Simulation summary

| Formula | Case | Method | Remark | Result |
|---|---|---|---|---|
| amorphous-phase InGaZnO4 | In atom (bonded to 6 O; to 5 O without the defect; 2.60 Å from the defect) at interstitial H (charge +1; as a hydroxyl; nearest metals Zn at 2.5 Å, Ga at 2.5 Å, In at 2.6 Å, Zn at 2.6 Å and In at 2.9 Å) | r2SCAN | not checked against measurements; a learned potential made the glass; includes a lasting rearrangement of the glass; without the cell's charged background, about 0.2 eV higher per unit of positive charge; with the core hole its sign may differ | initial-state In 1s binding-energy shift (relative to its element's mean in the defect-free film) 0.14 eV; initial-state In 1s binding-energy shift (relative to the same atom without the defect) 0.08 eV |
| amorphous SiO2 with 4.1×10¹⁴ OH/cm² | (1,3-cyclohexadiene)(p-cymene)ruthenium adsorbed on a full inhibitor layer of acetic acid (bound by AcOH + OH* → C2H3O2* + H2O; 3.4 per nm²), 1.45 nm² cell | HSE06-D3(BJ)//r2SCAN+rVV10 | not checked against measurements; one patch of a glass that a learned potential made; the slab has a lower form | molecular adsorption energy (negative if bound) -0.92 eV |